Calculated properties

Formula, Symmetry, Theory, Remark, ΔE_f [eV per atom]
trigonal Si2GeSn, #156, DFT (PBE), doubtful: it includes the strain energy of another functional's geometry, 0.13